Calculations on CH$_3$CNCH$_3$ on Al-terminated NiAl(100) with RPBE//rev-vdW-DF2 (remark: the same calculation in rev-vdW-DF2 missed its lab check) yield a formation energy (against CH4(g), NH3(g) and H2(g)) of 2.66 eV.
Calculations on the reaction La-O + H2 → La-H + H-O of one molecule with one La-O bond in amorphous LaAlO3 (at one 2.4 Å bond picked for a low transition state, with the attacked La bonded to 7 O, and the leaving O to 1 Al and 2 La at angles of 102° and 125° to the bond) with r2SCAN+rVV10 (remark: barely checked against measurements; a learned potential made the glass; probably about 0.2 eV too low, to judge by coupled cluster on molecules; the search is unsure in glasses with a metal) yield a transition-state energy (relative to the free gas and the empty glass) of 0.38 eV and an activation barrier (from the molecule's lowest state beside the bond) of 0.10 eV.
Calculations on a C atom (bonded to 3 H and Ga; one of 3 alike) of intact adsorbed GaMe3 on hydroxylated MgO(111), with 13.1 bridging OH per nm² (coverage 1.09 per nm²) with HSE06 ΔSCF on r2SCAN+rVV10 geometries (remark: not checked against measurements) yield a core-level C 1s binding-energy shift (relative to C bonded to 3 H and Ga in gaseous GaMe3) of -2.76 eV.
Calculations on Mn on Ga's site at the perfect basal screw dislocation in GaN (P63mc) (Burgers vector 1/3⟨11-20⟩, line along ⟨11-20⟩, core structure: shuffle set, in the middle of a six-membered ring, one defect per 12.7 Å of line) with DFT (r2SCAN) (remark: not checked against measurements) yield a transition level above the bulk valence band (+1/0, at the core) of 0.59 eV, a transition level above the bulk valence band (0/-1, at the core) of 1.84 eV, a transition level above the bulk valence band (+2/+1, in the bulk) of 0.41 eV, a transition level above the bulk valence band (+1/0, in the bulk) of 0.81 eV and a transition level above the bulk valence band (0/-1, in the bulk) of 1.42 eV.
With PBEsol with a finer k-mesh on r2SCAN+rVV10 geometries, we obtain for a shorted capacitor of wurtzite Al0.67Sc0.33N (0001) between Ti-ended TiN(111) electrodes (8 cation planes thick, ordered alloy with zigzag chains of the rarer cation, rock-salt TiN strained to fit the film, single domain, with Si in place of all the outermost cations at its top interface, at the bottom electrode) (remark: the same calculation in r2SCAN+rVV10 missed its lab check; the electrode is strained by up to 5.6%; an interface reacted; carriers spilled into the film in r2SCAN+rVV10, so barriers and fields reflect a pinned band edge, not the interface; includes any change in the interface's bonding) a change in the electron barrier on polarization switching (pointing away from the electrode minus toward it) of -1.16 eV.
With r2SCAN+rVV10, we obtain for the etch step (*O)3SiF + HF(g) → (*O)2SiF2 + *OH (HF breaking the Si-O back bond) on amorphous SiO$_2$ with 4.1 × 10¹⁴ F atoms/cm² (Si center, neighbors before reaction F (1.56 Å), O (1.61 Å), O (1.62 Å) and O (1.64 Å), scission of the 1.64 Å bond, 1.45 nm² cell) (remark: one patch of a glass that a learned potential made; one site of one small amorphous model; the surface is metastable, as it has a lower form; charges from the smooth valence density) a total Bader charge of the atoms that came from the gas (at the transition state) of -0.09 e and a total Bader charge of the atoms that came from the gas (with the products adsorbed) of -0.16 e.
With DFT (r2SCAN), we obtain for an O vacancy (charge +1) in amorphous In-Ga oxide (In:Ga = 3:1) (remark: not checked against measurements; a learned potential made the glass; such forms are almost never the stable ones; most sites may ionize in a larger cell) a standard deviation of the whole ESR pattern from In, Ga and H hyperfine splittings (mean over 16 sites) of 151.9 mT, a standard deviation of the whole ESR pattern from In, Ga and H hyperfine splittings (lowest of 16 sites) of 61.4 mT, a standard deviation of the whole ESR pattern from In, Ga and H hyperfine splittings (highest of 16 sites) of 547.3 mT and a scatter (1σ) of the standard deviation of the whole ESR pattern from In, Ga and H hyperfine splittings (over 16 sites) of 126.4 mT.
With harmonic transition-state theory on optB88-vdW//rev-vdW-DF2, we obtain for the reaction HfBr2* → HfBr* + Br* on Si-terminated HfSi(210) (axes b < c < a) (remark: the same calculation in rev-vdW-DF2 missed its lab check on barriers) a log10 of the forward rate constant in s⁻¹ (200 °C) of 1.1, a log10 of the forward rate constant in s⁻¹ (300 °C) of 3.1, a log10 of the forward rate constant in s⁻¹ (400 °C) of 4.5 and a log10 of the backward rate constant in s⁻¹ (300 °C, per site at unit coverages) of 11.6.
With optB88-vdW on rev-vdW-DF2 geometries, we obtain for an ordered monolayer of the carboxylic acid C13H23F3O2 (R-COOH → RCOO* + H*, R = 12,12,12-trifluorododecyl, H* on a surface anion) on bare (001)-oriented monoclinic HfO$_2$ surface (2-molecule cell, 2.53 molecules/nm²) (remark: not checked against measurements; the surface may rebuild to a lower form; includes a rearrangement of the surface) a reaction energy per molecule (from the uncoated surface and the gas, negative if favourable) of -3.94 eV.
Calculations on an O atom (bonded to 3 In; 3.09 Å from the defect) at an O vacancy (charge 0; the missing O was bonded to 4 In; nearest metals In at 2.0 Å, In at 2.2 Å, In at 2.5 Å, In at 2.5 Å and In at 3.4 Å) in amorphous In$_2$O$_3$ with DFT (r2SCAN) (remark: not checked against measurements; a learned potential made the glass; it may ionize in a larger cell; with the core hole its sign may differ) yield an initial-state O 1s binding-energy shift (relative to its element's mean in the defect-free film) of 0.03 eV and an initial-state O 1s binding-energy shift (relative to the same atom without the defect) of 0.29 eV.
Calculations on chemical (antisite) disorder in Sc$_2$Al (P6$_3$/mmc, no. 194) (direction-averaged, atomic motion neglected, long-range order 0.01, ordered limit 1, random limit 0) with r2SCAN + Kubo-Greenwood on PBEsol geometries (remark: not checked against measurements; the lattice partly rebuilt itself on relaxing; a cell changed shape, which a film might not allow) yield a residual resistivity of 203 μΩ cm.
Calculations on the metal atom (of those within 4 Å) whose 1s level changes most at interstitial H (charge +1) in amorphous phase of In-Ga-Zn-O with 2:1:1 cation stoichiometry with HSE06 ΔSCF on r2SCAN geometries (remark: not checked against measurements; a learned potential made the glass; without the cell's charged background, about 0.2 eV higher per unit of positive charge; some sites include a lasting rearrangement of the glass) yield a core-level Ga 2p binding-energy shift (relative to its element's mean in the defect-free film, mean over 7 sites where that is Ga) of 0.29 eV, a core-level Ga 2p binding-energy shift (relative to its element's mean in the defect-free film, lowest of 7 sites where that is Ga) of -0.04 eV, a core-level Ga 2p binding-energy shift (relative to its element's mean in the defect-free film, highest of 7 sites where that is Ga) of 0.82 eV, a core-level In 3d binding-energy shift (relative to its element's mean in the defect-free film, mean over 19 sites where that is In) of 0.21 eV, a core-level In 3d binding-energy shift (relative to its element's mean in the defect-free film, lowest of 19 sites where that is In) of -0.20 eV and a core-level In 3d binding-energy shift (relative to its element's mean in the defect-free film, highest of 19 sites where that is In) of 0.69 eV.
With PBEsol on HSE06 geometries, we obtain for Ga on Zr's site next to Ta on Zr's site in monoclinic ZrO2 (P21/c) (charge -1, spin 1/2, about C1 symmetry, nucleus: Ta with 7 O at 2.02 to 2.22 Å, part of the defect and with the most spin) a net spin on the atom (in its Voronoi cell) of 0.448 electrons.
Calculations on Ir(100) with adsorbed CCF$_2$ with optB88-vdW//rev-vdW-DF2 (remark: the same calculation in rev-vdW-DF2 missed its lab check) yield a formation energy (against CH4(g), HF(g) and H2(g)) of 2.92 eV.
Calculations on Si–Si bond oxidation by H$_2$O$_2$ in water (SiF$_3$-Si(GeH$_3$)$_3$ cluster model of SiGe) (explicit solvation by 3 extra waters, 1 molar etchant, oxidation in more than one elementary step) with PBE0-D3(BJ)/SMD//B3LYP-D4 (remark: this method missed its lab check) yield a Gibbs energy of the reactant complex relative to the separated reactants (25 °C) of 39.9 kJ/mol, a Gibbs energy of the first transition state relative to the separated reactants (Si-O forms and H transfer, 25 °C) of 37.3 kJ/mol, a Gibbs energy of the intermediate relative to the separated reactants (adduct, 25 °C) of 32.5 kJ/mol, a Gibbs energy of the second transition state relative to the separated reactants (2 Si-O bonds form, Si-Si breaks, O-O breaks and H transfer, 25 °C) of 50.5 kJ/mol and a Gibbs energy of the product complex relative to the separated reactants (25 °C) of -472.0 kJ/mol.
Calculations on an As dangling bond (backed by three Ga) near the interface of HfO2 on GaAs(110) (1.2 Å into the GaAs from interface 2, the lower (110) face of GaAs against HfO2, total charge 0, reaction: As• + H2O → As-OH + H) with DFT (r2SCAN) (remark: one path at one site in one model; the released atom ends up bonded, not free; an end point may not be fully relaxed; more than one step, with one saddle converged; not checked against measurements) yield an energy of the transition state relative to the neutral dangling bond alone and H2O in the gas of 1.37 eV.
Calculations on a Ga atom (bonded to 4 O; 3.99 Å from the defect) at interstitial H (charge -1; as H on metal; nearest metals Ga at 1.6 Å, Ga at 2.5 Å, Ga at 2.9 Å, Ga at 3.0 Å and Ga at 3.2 Å) in amorphous GaZnO_x (Ga/Zn = 2/1) with LAK on r2SCAN geometries (remark: such values missed their lab check; a learned potential made the glass; usually not the lowest form at this charge) yield a quadrupole coupling C_Q of ⁷¹Ga of 13.6 MHz.
Calculations on Si lattice sites left vacant at random in TiSi (Pnma, no. 62) (12.0 per 100 lattice sites, i.e. 24% of the Si sublattice, ferromagnetic initialization) with DFT (PBEsol) (remark: the lattice partly rebuilt itself on relaxing; a cell changed shape, which a film might not allow; not fully relaxed; relaxed without spin) yield a mean size of an atom's magnetic moment of 0.00 μB and a largest size of an atom's magnetic moment of 0.15 μB.
Calculations on O-vacancy defect near the interface between GeO$_2$ and Ge(001) (1.9 Å into the amorphous GeO2 from interface 1, total charge 0, reaction: Ge-Ge + HF → Ge-F + H-Ge) with HISS + transition-state theory with a kT/h prefactor (remark: one path at one site in one model; not checked against measurements) yield a log10 of the zero-point-corrected forward rate per second (at 125 °C) of -10.8 and a log10 of the zero-point-corrected forward rate per second (at 400 °C) of -0.9.
With PBE0-D3(BJ)//ωB97X-D3(BJ) (ωB97X-V for some structures), we obtain for the product complex (PC) for the ligand exchange WOF$_4$(g) + Al(CH$_3$)$_2$Cl(g) → WOClF$_3$(g) + Al(CH$_3$)$_2$F(g) (S = 0) (remark: not checked against measurements) an enthalpy at 298 K relative to the separated reactants of -111.9 kJ/mol.
With r2SCAN with semicore states, we obtain for an In atom (bonded to 5 O at 2.10 to 2.27 Å) in amorphous InZnO_x (In/Zn = 1/1) (defect-free, melt-quenched sample 7) (remark: such values missed their lab check, which had only other elements; a learned potential made the glass) a quadrupole coupling C_Q of ¹¹⁵In of -222 MHz.
With DFT (r2SCAN), we obtain for an O atom (bonded to 1 In, 1 Ga and 1 Zn; 2.99 Å from the defect) at an O vacancy holding one H (charge -1; as H on metal; the missing O was bonded to 1 Ga and 3 Zn; nearest metals Zn at 1.7 Å, Ga at 2.1 Å, Zn at 2.5 Å, Zn at 2.8 Å and In at 2.8 Å) in amorphous phase of In-Ga-Zn-O with 2:1:2 cation stoichiometry (remark: not checked against measurements; a learned potential made the glass; it may ionize in a larger cell; metals trap two of the electrons, and in HSE06 such forms are almost never as stable as charge +1; without the cell's charged background, about 0.2 eV higher per unit of positive charge; with the core hole its sign may differ) an initial-state O 1s binding-energy shift (relative to its element's mean in the defect-free film) of -0.15 eV and an initial-state O 1s binding-energy shift (relative to the same atom without the defect) of 0.10 eV.
With RPBE, we obtain for Cu at the (114)[1-10] Σ9 STGB of bcc W (segregant areal density 1.17 nm^-2) (remark: the same calculation in r2SCAN missed its lab check) a segregation energy from its most stable site in bulk W (negative if bound) (most stable site) of -1.02 eV.
With DFT (PBEsol), we obtain for N diffusion along the coincidence interface of Mo(110) with Ta-terminated WC-type TaN(0001) (lattices matched 15:14 by surface cells, in-plane rotation 0.4°, TaN lattice strained to fit by 1.4% and -0.7%) (remark: the same calculation in r2SCAN missed its lab check; an idealized interface) an energy of the substitutional N above the most stable state of N there of 2.53 eV and an energy of the interstitial N above the most stable state of N there of 0.00 eV.